Simulation summary

Within HSE06, interstitial H near the SiO2/Si(110) interface (7.5 Å into the Si from interface 2, bonded to 2 Si at charge +1, bonded to 1 Si at charge -1) (remark: one site in one model) is found to have a net spin moment (charge state +1) of 0.00 μB, a length of the H atom's shortest bond, to Si (charge state +1) of 1.591 Å and an intrinsic atomic orbital (IAO) charge of the H atom (charge state +1) of -0.12 e.
The recoil ejection of O(CH3) from the surface of α-cristobalite SiO2(101) with 4.9 OCH3 per nm² (kick along the outward normal to the group O(CH3) as a whole, which has 1 O-Si bond to the surface and whose O lies 1.83 Å below the highest atom, 1.63 nm² cell at 0 K) was studied in r2SCAN, where its length of its O-Si bond to the surface (before the kick) equals 1.61 Å, its O-C bond length within the group (before the kick) equals 1.43 Å, its mean C-H bond length within the group (before the kick) equals 1.09 Å, its total Bader charge of the group (before the kick) equals -0.79 e, its Bader charge of the kicked O (before the kick) equals -1.39 e and its mean Bader charge of the Si bonded to it (before the kick) equals 3.23 e.
Within HSE06-D3//r²SCAN+rVV10, WCl5 adsorbed on hydroxylated monoclinic ZrO2(-111), with 4.5 bridging OH per nm² (coverage 0.75 per nm², intact) (remark: not checked against measurements; a bond of the surface opens) is found to have an adsorption energy (negative if bound) of -3.80 eV.
a parallel bilayer of WS2 in AbA BcB stacking (under a vertical pressure of 4 GPa, sites lettered from the bottom, anions in capitals) was studied in HSE06 on r²SCAN+rVV10 geometries (remark: not checked against measurements), where its splitting of the top two valence bands at K equals 115 meV and its mean electrostatic potential at the upper layer's atoms minus the lower's equals -97.3 mV.
C at the [1-210](10-11) STGB in hcp Ru (tilt axis [1-210], boundary plane (10-11)) (substituting for Ru 2.9 Å from the boundary plane, one solute atom per 0.66 nm²) was studied in r2SCAN (remark: this method missed its lab check; the solute relaxes over 1 Å off that site), where its segregation energy from an interstitial site in bulk Ru (negative if bound) equals 1.37 eV.
Cl on O's site in amorphous In-Ga oxide (In:Ga = 1:5) (at an O site originally bonded to Ga at 1.89 Å, Ga at 1.93 Å, Ga at 2.06 Å, Ga at 2.28 Å, Fermi level at the conduction band minimum, against ½Cl2 and ½O2) was studied in HSE06 (remark: a learned potential made the glass; not checked against measurements; one site in one model; includes a lasting rearrangement of the glass), where its formation energy (charge -1) equals 3.32 eV.
Within PBE0-D3(BJ)//ωB97X-D3(BJ), the gas-phase dissociative ionization e⁻ + Rh(Me-amd) → Rh⁺ + Me-amd + 2 e⁻ (Me-amd: N,N'-dimethylacetamidinato) (remark: not checked against measurements; a ground state's spin is unsure; an atom's spin-orbit lowering may be too small) is found to have a thermochemical threshold energy at 0 K of 10.27 eV.
An O atom (of a hydroxyl; neighbours Zn at 2.02 Å (which has 4 O), Ga at 2.16 Å (5 O), In at 2.32 Å (6 O); H at 0.991 Å; 0.99 Å from the defect) at interstitial H (charge +1; as a hydroxyl; nearest metals Zn at 2.4 Å, Zn at 2.5 Å, In at 2.6 Å, Ga at 2.9 Å and In at 3.0 Å) in amorphous InGaZnO4 (cooled at 3 K/ps) (1 eV broadening, energy scale calibrated to ZnO's measured peak) was studied in r²SCAN with half a core hole (remark: not checked against measurements; a learned potential made the glass; includes a lasting rearrangement of the glass), where its peak cross-section of the O K-edge absorption (1st of 2 peaks) equals 1.07 Mb and its peak cross-section of the O K-edge absorption (2nd of 2 peaks) equals 1.48 Mb.
The bound vacancy–carbon pair in tantalum (Ta) (Im-3m, cubic) (vacancies in equilibrium, under 1 bar each of CH4 and H2, if no compound forms) was studied in r²SCAN+rVV10 on rescaled r²SCAN geometries (remark: not checked against measurements), where its log10 of the solubility in C atoms per host atom (100 °C) equals -24.9, its log10 of the solubility in C atoms per host atom (400 °C) equals -10.9 and its log10 of the solubility in C atoms per host atom (800 °C) equals -4.2.
adsorbed MoO2Cl2 on Si(110):H with every surface Si site bearing one H (coverage 0.80 per nm², reacted: MoO2HCl2 (with H from the surface, on Si)) was studied in rev-vdW-DF2//r²SCAN+rVV10 (remark: not checked against measurements; other products may be lower), where its reactive adsorption energy from the gas (negative if exothermic) equals -0.51 eV.
Within PBEsol, Ge hopping between interstitial positions in bixbyite indium oxide (path: the lowest for long-range travel, charge +2) (remark: a rival form or path lies close; not checked against measurements) is found to have a migration volume (positive if pressure raises the barrier) of 3.3 Å³, a slope of the migration barrier with tensile biaxial strain in the (001) plane (minimum over orientations) of -72 meV/%, a slope of the migration barrier with tensile biaxial strain in the (001) plane (maximum over orientations) of 44 meV/%, a slope of the migration barrier with tensile strain under uniaxial stress along [110] (minimum over orientations) of -94 meV/% and a slope of the migration barrier with tensile strain under uniaxial stress along [110] (maximum over orientations) of 46 meV/%.
AlH(CH3)2F* + TiF3* -> Al(CH3)2F* + TiHF3* on γ-TiAl(110) with Al termination was studied in rev-vdW-DF2 (remark: this method puts whole depositions too far uphill), where its reaction energy (each species adsorbed separately) equals -0.61 eV.
monoclinic (P21/c) ZrO2 with Al on 3.12% and Gd on 3.12% of cation sites and compensating vacancies on 1.56% of O sites (stress-free, one quasi-random Zr30AlGdO63 cell) was studied in HSE06 on r²SCAN+rVV10 geometries (remark: not checked against measurements; 4f levels left out), where its highest filled level relative to the polar Pca21 phase's (aligned at the anions) equals -0.05 eV and its lowest empty level relative to the polar Pca21 phase's (aligned at the anions) equals 0.05 eV.
Within LAK on r²SCAN geometries, an O atom (bonded to 1 In and 2 Ga; 2.89 Å from the defect) at an O vacancy (charge 0; the missing O was bonded to 1 In, 1 Ga and 1 Zn; nearest metals Ga at 1.4 Å, In at 1.8 Å, Zn at 2.5 Å, In at 3.5 Å and In at 3.5 Å) in amorphous mixed oxide of indium, gallium and zinc in the atomic proportions 1:1:4 (remark: such values missed their lab check; a learned potential made the glass) is found to have a quadrupole coupling C_Q of ¹⁷O of 3.76 MHz.
a (100) superlattice of rutile TiO2 and SnO2 (5 and 1 cation planes in turn, stress-free, space group P2, the ideal rutile cell's axes) was studied in PBEsol (remark: the same calculation in PBEsol on the r2SCAN+rVV10 structure missed its lab check; the rutile cell can't hold a distortion that may lower it), where its optical permittivity along a equals 6.48, its optical permittivity along b equals 6.65 and its optical permittivity along c equals 7.76.
An In atom (bonded to 5 O; 3.98 Å from the defect) at an O vacancy holding two H (charge 0; as two H on metals; the missing O was bonded to 4 In; nearest metals In at 2.1 Å, In at 2.2 Å, In at 2.6 Å, In at 2.6 Å and In at 3.5 Å) in indium gallium oxide (amorphous, 2 In per 1 Ga) was studied in HSE06 on r²SCAN geometries (remark: such values missed their lab check, which had only other elements; a learned potential made the glass), where its quadrupole coupling C_Q of ¹¹⁵In equals 291 MHz.
Within HSE06, an O-vacancy defect near the SiO2–4H-SiC(11-20) interface (1.7 Å into the amorphous SiO2 from interface 2, at a site bonded to 2 Si) (remark: one site in one model; one charge is only metastable; this method missed its lab check) is found to have a vertical level above valence band of 4H-SiC (charge -1 to 0) of 2.66 eV, a relaxation energy after the vertical transition (charge -1 to 0) of 0.80 eV and a mass-weighted displacement ΔQ between the charge states (0/-1) of 1.9 amu^½ Å.
the gas-phase reaction GaMe3(PH3) → GaMe3 + PH3 was studied in ωB97M-V//PBE0-D3(BJ) (remark: this method missed its lab check), where its bond dissociation enthalpy at 298 K equals 26.3 kJ/mol, its Gibbs energy of reaction at 298 K and 1 bar equals -15 kJ/mol, its Gibbs energy of reaction at 500 K and 1 bar equals -43 kJ/mol and its Gibbs energy of reaction at 700 K and 1 bar equals -70 kJ/mol.
Within r2SCAN, wurtzite Al0.67Sc0.33N with B on 4.17% of the cation sites (stress-free, one quasi-random Al30Sc16B2N48 cell, single domain) (remark: not checked against measurements) is found to have a piezoelectric constant e33 of 2.77 C/m², a piezoelectric constant e31 of -0.74 C/m², a piezoelectric constant e15 of -0.22 C/m² and a piezoelectric constant e31,f of a clamped film of -2.47 C/m².
The reaction N-W(NtBu)2(NMe2)* + NH3 → N-W(NtBu)2(NH2)* + HNMe2 (co-reactant's ligand exchange; following N-H* + W(NtBu)2(NMe2)2 → N-W(NtBu)2(NMe2)* + HNMe2; the grafted W is bonded to one NH of the surface) on β-Si3N4(0001) terminated with 6.0 NH2 and 6.0 NH groups per nm² (1.50 nm² cell) was studied in HSE06-D3(BJ)//r²SCAN+rVV10 (remark: not checked against measurements), where its adsorption energy before reaction (negative if bound) equals -0.27 eV, its reaction energy (from the separated reactants to the separated products) equals 0.31 eV, its reaction energy (from the separated reactants to the separated products, at the best site found) equals 0.24 eV, its reaction energy (from the separated reactants to the adsorbed products, before desorption) equals -0.06 eV and its desorption energy of the gaseous product equals 0.37 eV.
the elementary step Al(Me-AMD)I* → AlI* + Me-AMD* over the Al–Sc-terminated (111) surface of Al3Sc (Me-amd: N,N'-dimethylacetamidinate) was studied in RPBE//rev-vdW-DF2 (remark: this method puts whole depositions too far uphill), where its reaction energy (each species adsorbed separately) equals 0.64 eV.
Within HSE06, the tetragonal (P42/nmc) phase of Hf0.5Zr0.5O2 doped with Y on 6.25% of cation sites, with 1.56% of the O sites vacant for charge compensation (stress-free, one quasi-random Hf15Zr15Y2O63 cell) (remark: the same calculation in r2SCAN+rVV10 missed its lab check) is found to have a mean static permittivity (at fixed strain) of 50.1, a lowest principal static permittivity (at fixed strain) of 20.7, a middle principal static permittivity (at fixed strain) of 58.4 and a highest principal static permittivity (at fixed strain) of 71.1.
Within r2SCAN, an O atom (bonded to 3 Ga; 3.30 Å from the defect) at interstitial H (charge -1; as H on metal; nearest metals Ga at 1.8 Å, In at 1.9 Å, In at 2.7 Å, Ga at 2.9 Å and Ga at 3.4 Å) in indium gallium oxide (amorphous, 1 In per 2 Ga) (remark: not checked against measurements; a learned potential made the glass; usually not the lowest form at this charge; without the cell's charged background, about 0.2 eV higher per unit of positive charge; with the core hole its sign may differ) is found to have an initial-state O 1s binding-energy shift (relative to its element's mean in the defect-free film) of -0.37 eV and an initial-state O 1s binding-energy shift (relative to the same atom without the defect) of 0.04 eV.
Ti in place of one Si atom 1.9 Å below the Si-terminated PtSi(011) surface (axes b < a < c) was studied in rev-vdW-DF2 (remark: this method missed its lab check on pure metals), where its substitution energy (Ti taken from solid Ti, Si returned to solid Si) equals 0.34 eV and its segregation energy (from the like site 5.1 Å deep, negative if this site is favored) equals 0.07 eV.